DFT results

* water-only wet etch step on an oxidized Nb nitride surface (cluster NbO(OH)2-NHNbO(OH)2, Nb-N bond hydrolyzed), 3 further explicit waters, in pure water, hydrolysis: B3LYP-D4/C-PCM (remark: this method missed its lab check; the metal has fewer neighbors than in many solids, so may react far more easily than its film; the metal may hold too few waters; ωB97M-V's barriers on metals are below measured ones; forms with a further bridge, which can be much lower, were left out) ΔG(lower → upper point) at T = 25 °C using the barrier-determining pair from ωB97M-V 25.4 kJ mol⁻¹
* bare NiSi(010), in the setting Pnma, whose b is the shortest axis, O atom (bonded to O, and to Si of the surface; one of 2 alike) of intact adsorbed O2, coverage 0.89 per nm²: PBEsol ΔSCF on r2SCAN+rVV10 geometries (remark: its lab check passed, but had no case like this; the thin slab distorts; the surface is metastable, as it has a lower form; at best metastable, as a reacted form is lower) O 1s BE (vs. EF, one-point calibration to experiment) 530.97 eV
* H-terminated Si0.5Ge0.5(100)-(2×1) with one H per dimer atom, etch step (*Ge)(*GeH)(*Si)Si(OH) + H2O(g) → (*GeH)(*Si)Si(OH)2 + *GeH (H2O breaking the Si-Ge back bond), at the Si that starts bonded to O at 1.66, Si at 2.36, Ge at 2.40 and Ge at 2.47 Å, whose 2.40 Å bond breaks, 1.22 nm² cell: rev-vdW-DF2//r2SCAN+rVV10 (remark: not checked against measurements; one random arrangement of the alloy) energy change on adsorption of the intact reactant (negative if bound) -0.48 eV, energy change on forming the product from the separated reactants -0.09 eV, E(product) − E(separated reactants) at the best site found -0.14 eV
* gaseous TaMe, name: methyltantalum: binary-encounter-Bethe (BEB) theory on Hartree-Fock orbitals with an ωB97M-V threshold (remark: not checked against measurements; Hartree-Fock's electronic state may differ from DFT's) total ionization cross section at an incident electron energy of 50 eV 9.22 Å², total ionization cross section at an incident electron energy of 70 eV 9.17 Å², total ionization cross section at an incident electron energy of 100 eV 8.54 Å², total ionization cross section at an incident electron energy of 200 eV 6.45 Å², total ionization cross section at an incident electron energy of 500 eV 3.67 Å², total ionization cross section at an incident electron energy of 1000 eV 2.20 Å²
* c-indium oxide, Nb_In, C2-symmetric In site, charge +2, no free-carrier scattering, 1e20 defects/cm³: PBEsol (partly with r2SCAN force constants) + T-matrix and Boltzmann transport (remark: the same calculation in r2SCAN missed its lab check on dopants that give free carriers; the defect's scattering is probably a little low) κL (300 K, boundary MFP 20 nm) 3.33 W m-1 K-1, κL (300 K, boundary MFP 100 nm) 5.50 W m-1 K-1, κL (300 K, boundary MFP 1000 nm) 9.28 W m-1 K-1
* amorphous SiO2 with 4.1 Si-CH3 per nm², surface Si atom (bonded to 2 O and C, and to O of the adsorbate; 1.8 Å below the adsorbate-free surface's top heavy atom) beside reacted butanal (turned into C5H11O (with CH3 from the slab, on Si)), coverage 0.69 per nm²: r2SCAN+rVV10 (remark: one small patch, and a learned potential made the glass; other products may be lower) minimum bond distance r_min(Si–O) 1.63 Å, Si-O bond length (max) 1.64 Å, internuclear distance of the silicon-carbon bond 1.84 Å, distance from surface Si to the bonded O atom of the adsorbate 1.62 Å
* gas-phase dissociative electron attachment e⁻ + LaMe3 → LaMe2 + CH3⁻: PBE0-D3(BJ)//ωB97X-D3(BJ) (remark: not checked against measurements) thermochemical onset at 0 K 2.72 eV
* monoclinic HfO2 [P21/c], As on O's site, on the O site with 3 Hf neighbours at a mean 2.08 Å, net spin 0 μB at charge +7 and 1 μB at charge +6: r²SCAN (remark: it has rearranged away from the named sites; one charge is never the lowest (negative U); an unsure charge correction; such values missed their lab check) lattice relaxation energy in charge state +7, starting from the relaxed structure of charge state +6 1.95 eV, HR factor, q = +7, starting at the q = +6 geometry 64, effective phonon energy ħΩ in charge state +7, along the +7/+6 configuration coordinate 27 meV, lattice relaxation energy in charge state +6, starting from the relaxed structure of charge state +7 2.20 eV, HR factor, q = +6, starting at the q = +7 geometry 82, effective phonon energy ħΩ in charge state +6, along the +7/+6 configuration coordinate 24 meV
* Ru(0001)-(1×1)-H with H in all fcc hollows, surface Ru atom (bonded to 2 H and 9 Ru, and to O of the adsorbate; level with the adsorbate-free surface's top heavy atom; one of 3 alike) beside reacted butanal (turned into C4H9O (with H from the slab, on Ru)), coverage 0.99 per nm²: RPBE ΔSCF on r2SCAN+rVV10 geometries (remark: its lab check passed, but had no case like this; other products may be lower) Ru 3d5/2 BE (vs. EF, one-point calibration to experiment) 279.99 eV, ΔEB(Ru 3d5/2) relative to the substrate line -0.01 eV
* ionizing collision of an electron with a free VO2(OH) molecule producing VO(OH) + O⁺ + 2e: ωB97M-V//ωB97X-D3(BJ) (remark: not checked against measurements; unsure, as CCSD(T) disagrees) thermochemical onset at 0 K 19.04 eV
* single Cu adatom on one layer of pseudomorphic Ru on Rh(111): RPBE (remark: the same calculation in r2SCAN+rVV10 missed its lab check on metal adatoms; the added element's arrangement is assumed) ΔE_ads from the free atom (negative = exothermic) -2.843 eV
* 4H-silicon carbide [P63mc, #186], Pt_C, 4H polytype, quasi-cubic (k) C site, neutral: HSE06 (partly with r2SCAN force constants) + T-matrix (remark: not checked against measurements; from a small supercell, whose images affect the defect strongly) resonant frequency of phonon–defect scattering 3.2 THz
* C [Fd-3m], Ga on C's site, in its lowest form at each charge: HSE06 formation energy relative to the unstrained crystal at -1.5% hydrostatic volume strain, defect charge 0 477 meV, formation energy relative to the unstrained crystal at +1.5% hydrostatic volume strain, defect charge 0 -466 meV, strain-induced change in formation energy of the defect in charge state 0, most favourable orientation, (001) biaxial strain of -2% 1039 meV, strain-induced change in formation energy of the defect in charge state 0, most favourable orientation, (001) biaxial strain of +2% -1158 meV, ΔE_form (-1% strain, uniaxial stress ∥ [110], q = 0, most stable orientation) 224 meV, ΔE_form (+1% strain, uniaxial stress ∥ [110], q = 0, most stable orientation) -304 meV
* gas-phase ion-pair dissociation e⁻ + HfHCl3 → HfCl3⁺ + H⁻ + e⁻: PBE0-D3(BJ)//ωB97X-D3(BJ) (remark: not checked against measurements) thermochemical onset at 0 K 10.30 eV
* beta-Si3N4 [P63/m], Zn on Si's site, net spin 1 μB at charge +1 and 2 μB at charge 0: r²SCAN (remark: the spin is unsure; a lower electronic state was found; one charge would lose its carrier to a band; such values missed their lab check) lattice relaxation energy in charge state 0, starting from the relaxed structure of charge state +1 3.83 eV
* amorphous oxide with a metal composition of In:Ga:Zn = 1:1:2, O atom (bonded to 1 In, 1 Ga and 1 Zn at 1.82 to 2.08 Å), defect-free, quenched sample 1: HSE06 on r2SCAN geometries (remark: such values missed their lab check; a learned potential made the glass) ¹⁷O C_Q 5.09 MHz
* fcc Cu(111) / one sheet of graphene / hcp Ru(0001) junction, listed from the bottom up, matched at 16:16:13 surface cells, strained by up to 1.8%, each crystal's close-packed rows turned from the last one's by 0° then 14°, taking the sheet's zigzag rows: r2SCAN+rVV10 (remark: an idealized interface) interlayer spacing (between the lower Cu and the graphene) 2.99 Å, shortest Cu-C distance (between the lower Cu and the graphene) 2.55 Å
* GaN (wurtzite), La content 8.33% of cation sites, (0001) film at 0% biaxial strain, one quasi-random Ga44La4N48 cell, single domain: r2SCAN+rVV10 (remark: not checked against measurements) C11 305 GPa, C12 132 GPa, C13 104 GPa, C33 337 GPa, C44 80 GPa
* clean Mo(110) surface, imidazole adsorbed, 1.12 nm² cell: RPBE//r2SCAN+rVV10 (remark: not checked against measurements) adsorption energy of the intact molecule, negative when bound -0.92 eV
* the gas-phase reaction Mo(EtCp)(CO)2(NO) + NH3 → Mo(NH2)(CO)2(NO) + EtCpH: r2SCAN-D4//PBE0-D3(BJ) (remark: not checked against measurements; the saddle lies below the separated products; the barrier from the reactants' complex may be much higher) Δ‡H (one step, 298 K, from separated reactants) 146.1 kJ mol⁻¹
* gas-phase dissociation Ta(NtBu)Cl⁻ → Ta(NtBu) + Cl⁻: ωB97M-V//ωB97X-D3(BJ) (remark: not checked against measurements) energy of dissociation at 0 K 2.71 eV
* Mo(NH3)(CO)2* decomposition to Mo(NH2)(CO)2* + H* over Mo/N-terminated β-Mo2N(001): harmonic transition-state theory on optB88-vdW//rev-vdW-DF2 (remark: the same calculation in rev-vdW-DF2 missed its lab check on barriers; the surface itself rearranges) base-10 logarithm of the forward reaction rate constant in s⁻¹ at 200 °C 1.5, base-10 logarithm of the forward reaction rate constant in s⁻¹ at 300 °C 3.2, base-10 logarithm of the forward reaction rate constant in s⁻¹ at 400 °C 4.4, log₁₀(k_−1/s⁻¹), reverse step, per site with θ = 1 for each reacting adsorbate, T = 300 °C -1.9
* isolated neutral Li–Ga atom pair, lowest electronic state found, head-on collision, by centre-of-mass energy: scalar-relativistic PBE0 (remark: not checked against measurements) r_min at 1000 eV 0.2687 Å, r_min at 3000 eV 0.1596 Å
* amorphous oxide with a metal composition of In:Ga:Zn = 2:1:2, O atom (bonded to 2 In and 2 Zn; 2.78 Å from the defect) at an O vacancy (charge 0; the missing O was bonded to 1 In and 3 Zn; nearest metals Zn at 1.5 Å, Zn at 1.6 Å, In at 2.0 Å, Zn at 3.1 Å and Ga at 3.6 Å): HSE06 on r2SCAN geometries (remark: such values missed their lab check; a learned potential made the glass) ¹⁷O C_Q -3.15 MHz
* AlCl3 adsorbed on bare bixbyite Y2O3(111), coverage 0.52 per nm², intact: rev-vdW-DF2//r2SCAN+rVV10 (remark: not checked against measurements; counts from the monomer, though the vapour can be largely dimers; at best metastable, as a reacted form is lower in r2SCAN+rVV10) adsorption energy, defined as E(adsorbate/surface) − E(surface) − E(free adsorbate) -3.70 eV
* isolated neutral Sr–Tl atom pair, lowest electronic state found, relative to the separate atoms: scalar-relativistic ωB97M-V (remark: not checked against measurements) interaction potential at an internuclear distance of 0.8 Å 704.0 eV, interaction potential at an internuclear distance of 0.9 Å 434.7 eV, interaction potential at an internuclear distance of 1 Å 275.3 eV
* one Ag atom on free-standing monolayer 1H-MoS2 with three empty S columns about one ring: r2SCAN+rVV10 (remark: this method missed its lab check) −ΔE_ads at the most stable site, relative to the free atom 3.34 eV, energy at the penetration transition state, referenced to the free atom -0.93 eV, relative energy of the deepest site (zero: Ag atom in its bulk) -0.18 eV, energy change on moving one Ag atom from the bulk to the transition state for crossing the sheet 2.24 eV, relative energy of the deepest site (zero: adatom on pristine sheet) -2.47 eV, energy of the penetration transition state referenced to the adatom on the pristine sheet -0.06 eV
* O in place of N at the 180° domain wall on (10-10) in wurtzite AlN, the zigzag inversion boundary IDB*, at +4% biaxial strain across the polar axis, charge +1, one defect per 94 Å² of wall, wall moving held flat: PBEsol on r2SCAN+rVV10 geometries (remark: not checked against measurements) domain-wall motion barrier without the defect, for the same wall area 1.765 eV
* second transition state of water attack on the SiO2 model cluster Si(OSiH3)3-OH in aqueous solution (Si–O cleavage pathway), 3 further explicit waters, in pure water, associative path; at this point: H transfer: ωB97M-V/SMD//B3LYP-D4 Si-O Wiberg bond order (bond to the leaving group) 0.71, intrinsic atomic orbital (IAO) charge on the Si center 1.87 e, q_IAO(leaving O) -0.90 e
* amorphous oxide with a metal composition of In:Ga:Zn = 3:1:2, Ga atom (bonded to 5 O; 3.29 Å from the defect) at an O vacancy holding one H (charge -1; as H on metal; the missing O was bonded to 3 In and 1 Zn; nearest metals In at 1.7 Å, In at 2.1 Å, In at 2.5 Å, In at 2.7 Å and Zn at 3.7 Å): HSE06 on r2SCAN geometries (remark: such values missed their lab check; a learned potential made the glass; it may ionize in a larger cell; metals trap two of the electrons, and in HSE06 such forms are almost never as stable as charge +1) ⁷¹Ga quadrupolar coupling constant C_Q 11.1 MHz
* solid Yb(bipy)(S2CNEt2)3, molecular crystal, space group P21/c, 4 formula units per primitive cell: r2SCAN+rVV10//rev-vdW-DF2 (remark: the same calculation in rev-vdW-DF2 missed its lab check on differences between like compounds) E_sub (no ZPE or thermal corrections) 272.3 kJ mol⁻¹, Δ_subH at 298 K (approximated by static Δ_subE − 2RT) 267.3 kJ mol⁻¹
* Ti2PbC [P63/mmc], r2SCAN structure: PBEsol + Boltzmann transport with a constant mean free path (remark: the same calculation in r2SCAN missed its lab check; so anisotropic that a polycrystal's value can lie far from the mean) apparent carrier conc. n_Hall at 295 K (from magnitude of avg. RH) 2.36 ×10²² cm⁻³, μH(295 K) per nm of mean free path 2.06 cm² V⁻¹ s⁻¹